DFT results

crystal	symmetry	method	remark	result
MgCeBa<sub>3</sub>S<sub>6</sub>	R-3c	r2SCAN+rVV10	-	barycentre of the filled part of the S 3p band referenced to the valence band edge E<sub>v</sub> -1.33 eV
TlCeW2O8	C2/c	r2SCAN+U	-	Tl-site V<sub>zz</sub> -2.63 ×10²¹ V/m²; asymmetry parameter η of the Tl EFG tensor 0.86; W-site V<sub>zz</sub> 29.7 ×10²¹ V/m²; asymmetry parameter η of the W EFG tensor 0.82
Rh<sub>3</sub>Ni<sub>2</sub>V<sub>3</sub>	Immm	DFT-r2SCAN	metallic, and in good metals electrons carry most of the heat	K/G 2.38; longitudinal acoustic velocity 6.19 km/s; transverse elastic wave velocity v<sub>t</sub> 3.22 km/s; Debye-averaged speed of sound 3.60 km/s; Debye temp. 459 K; minimum lattice thermal conductivity κ<sub>min</sub> 1.3 W/mK
CaCs<sub>3</sub>F<sub>7</sub>	Cm	r2SCAN shifted to the HSE06 gap	-	refractive index at 589 nm for light polarized at 24° to a 1.42; RI at 589 nm (along b) 1.44; n (λ = 589 nm, E at 62° to c) 1.66